## substitutional chlorine impurity (Cl_O) in low-density (5.24 g cm⁻³) amorphous InGaZnO4, original O-site coordination: 1 Ga + 2 In at 1.82, 2.15 and 2.19 Å, respectively
DD-PBE0 results
remark: a learned potential made the glass; not checked against measurements; one site in one model; includes a lasting rearrangement of the glass
transition level below conduction band (+1/-1): -0.01 eV

## bare (111) face of Cu, one impact of a neutral 25 eV Ar atom, incidence: normal, impact parameters: 0.71 Å and 1.90 Å (two first-layer Cu atoms), slab temperature: 0 K, depth origin: topmost host atom, positive downward
r2SCAN molecular dynamics results
remark: one trajectory, not a mean
depth of the projectile (at 1.2 fs): -3.92 Å
depth of the projectile (at 7.1 fs): -3.27 Å
depth of the projectile (at 13 fs): -2.62 Å
depth of the projectile (at 19 fs): -1.97 Å
depth of the projectile (at 25.4 fs): -1.33 Å
depth of the projectile (at 28.6 fs): -1.10 Å

## initially bare anatase TiO2(101), after replacing 2.6 O per nm² by S, reaction O(surface) + H2S(g) → S(surface) + H2O(g), 1.16 nm² cell
HSE06//r2SCAN+rVV10 results
remark: not checked against measurements
mean reaction energy (from zero up to this coverage): 0.22 eV
mean reaction energy (from 1.7 per nm² up to this coverage): 0.21 eV

## an O vacancy near the interface of amorphous Al2O3 on amorphous SiO2, 5.9 Å into the amorphous SiO2 from interface 2, at a site bonded to 2 Si
HSE06 results
remark: one site in one model
net spin moment (charge state +1): 1 μB
shortest distance across the vacancy, Si-Si (charge state +1): 3.80 Å
largest Hirshfeld spin of one atom, on Si (charge state +1): 0.65 μB